Computed values

| Crystal | Symmetry | Case | Functional | Result |
|---|---|---|---|---|
| KNi$_2$Ga$_9$ | No. 191 | (20-21)-oriented surface, spin-restricted | r2SCAN | γ$_{surf}$ 0.72 J/m^2 |
| Rb3Au3As2 | R-3m | - | PBEsol, with the gap widened to HSE06's | high-frequency dielectric constant with the band gap corrected to the HSE06 value 7.3; static permittivity ε$_s$ (HSE06-corrected band gap) 13.7 |
| Cu$_2$CdSiTeS$_3$ | No. 8 | - | r2SCAN | cell volume per atom 21.1 Å3/atom |
| orthorhombic PuSr3N4(101) | Fmm2, orthorhombic | - | r2SCAN | γ$_{surf}$ 0.64 J/m^2 |
| CaSc2Te4 | P2/m | - | r2SCAN+rVV10 | bulk modulus B$_0$ 40 GPa |
| Li$_2$Ga$_2$SiS$_6$ | No. 43 | - | r2SCAN+rVV10 | cell volume per atom 20.9 Å3/atom |
| TiTaNi$_6$ | No. 187 | - | r2SCAN | theoretical density 10.30 g/cm³; decomposition energy (negative if stable) 11 meV atom⁻¹; crystal binding energy relative to isolated atoms 5.46 eV per atom; DOS at the Fermi level 0.43 per eV per atom |
| Fe9Al7O24 | P1 | - | r2SCAN+U | G 87 GPa; Young modulus 228 GPa |
| MgHgSe2 | I-42d | temperature: 300 | r2SCAN+rVV10 | lattice thermal conductivity along [001] at 300 K obtained by solving the BTE with r2SCAN force constants 0.72 W m-1 K-1 |
| Bi2TiO5 | Cmc21 | - | r2SCANh | net magnetization 0.00 μ_B/atom |
| GeSi2Se6 | C2/c | - | r2SCAN+rVV10 | theoretical density 4.28 g/cm³; decomposition energy (negative if stable) 54 meV atom⁻¹; crystal binding energy relative to isolated atoms 3.70 eV per atom |
| Ti$_6$MoCo$_5$ | No. 71 | (011)-oriented surface | r2SCAN | E$_{vac}$ − E$_F$ 3.49 eV |